Simulation summary

At the DFT-r2SCAN level, an O atom (bonded to 2 In and 1 Zn; 2.61 Å from the defect) at interstitial H (charge -1; as H on metal; nearest metals Zn at 1.7 Å, In at 1.9 Å, In at 3.1 Å, Zn at 3.2 Å and In at 3.2 Å) in amorphous In-Ga-Zn-O (In:Ga:Zn = 4:1:1) (remark: such values missed their lab check; a learned potential made the glass; usually not the lowest form at this charge) shows a nuclear quadrupole coupling constant C_Q of ¹⁷O of 5.87 MHz and an asymmetry parameter η of the electric field gradient tensor of 0.56.

At the HSE06 on r2SCAN geometries level, an O atom (bonded to 1 In and 2 Ga; 3.47 Å from the defect) at an O vacancy with one H 3.7 Å away (charge -1; as H on metal; the missing O was bonded to 1 In, 1 Ga and 1 Zn; the metals nearest to the vacant site are In at 2.2 Å, In at 2.6 Å, Ga at 3.3 Å, Zn at 3.6 Å and Ga at 3.8 Å) in amorphous In-Ga-Zn-O (In:Ga:Zn = 2:1:1) (remark: such values missed their lab check; a learned potential made the glass; it may ionize in a larger cell; metals trap two of the electrons, and in HSE06 such forms are almost never as stable as charge +1; includes a lasting rearrangement of the glass) shows a nuclear quadrupole coupling constant C_Q of ¹⁷O of 6.20 MHz.

According to LAK on r2SCAN geometries, an O atom (bonded to 2 In and 1 Ga; 3.89 Å from the defect) at an O vacancy (charge +2; the missing O was bonded to 2 In and 2 Ga; nearest metals Ga at 2.3 Å, In at 2.3 Å, Ga at 2.4 Å, In at 2.6 Å and Ga at 3.4 Å) in amorphous In-Ga mixed oxide with a molar In-to-Ga ratio of 3:1 (remark: such values missed their lab check; a learned potential made the glass; includes a lasting rearrangement of the glass) has a nuclear quadrupole coupling constant C_Q of ¹⁷O of 4.74 MHz.

According to LAK on r2SCAN geometries, an O atom (bonded to 3 In and 1 Zn; 3.54 Å from the defect) at interstitial H (charge +1; as a hydroxyl; nearest metals Zn at 2.4 Å, Zn at 2.5 Å, Zn at 2.5 Å, Zn at 2.6 Å and In at 2.7 Å) in amorphous In-Zn oxide (In:Zn = 1:5) (remark: such values missed their lab check; a learned potential made the glass) has a nuclear quadrupole coupling constant C_Q of ¹⁷O of 2.48 MHz.

At the DFT-r2SCAN level, an O atom (bonded to 2 In and 2 Zn at 2.04 to 2.23 Å) in amorphous In-Zn mixed oxide with a molar In-to-Zn ratio of 1:3 (melt-quench model no. 7, without defects) (remark: such values missed their lab check; a learned potential made the glass) shows a nuclear quadrupole coupling constant C_Q of ¹⁷O of -3.41 MHz and an asymmetry parameter η of the electric field gradient tensor of 0.56.

At the LAK on r2SCAN geometries level, an O atom (of a hydroxyl; neighbours Ga at 1.83 Å (which has 4 O), In at 2.15 Å (6 O); H at 1.043 Å; 1.04 Å from the defect) at interstitial H (charge -1; as a hydroxyl; nearest metals Ga at 2.4 Å, Ga at 2.5 Å, In at 2.6 Å, Ga at 2.8 Å and In at 3.2 Å) in amorphous In-Ga-Zn-O (In:Ga:Zn = 2:3:1) (remark: such values missed their lab check; a learned potential made the glass; the structure isn't a minimum in HSE06; metals trap two of the electrons, and in HSE06 such forms are almost never as stable as charge +1) shows a nuclear quadrupole coupling constant C_Q of ¹⁷O of 6.22 MHz and an asymmetry parameter η of the electric field gradient tensor of 0.24.

At the HSE06 on r2SCAN geometries level, an O atom (bonded to 2 In and 1 Ga; 2.84 Å from the defect) at an O vacancy holding one H (charge -1; as H on metal; the missing O was bonded to 2 In and 2 Ga; nearest metals Ga at 1.6 Å, Ga at 1.7 Å, In at 2.5 Å, In at 2.9 Å and In at 3.5 Å) in amorphous In-Ga-Zn-O (In:Ga:Zn = 3:2:1) (remark: such values missed their lab check; a learned potential made the glass; metals trap two of the electrons, and in HSE06 such forms are almost never as stable as charge +1; includes a lasting rearrangement of the glass) shows a nuclear quadrupole coupling constant C_Q of ¹⁷O of 3.72 MHz.

According to DFT-r2SCAN, an O atom (bonded to 3 In; 1.93 Å from the defect) at interstitial H (charge -1; as a hydroxyl; nearest metals Zn at 2.4 Å, Zn at 2.5 Å, In at 2.7 Å, In at 2.8 Å and In at 3.0 Å) in amorphous In-Zn mixed oxide with a molar In-to-Zn ratio of 2:1 (remark: such values missed their lab check; a learned potential made the glass; metals trap two of the electrons, and in HSE06 such forms are almost never as stable as charge +1; includes a lasting rearrangement of the glass) has a nuclear quadrupole coupling constant C_Q of ¹⁷O of 3.31 MHz and an asymmetry parameter η of the electric field gradient tensor of 0.41.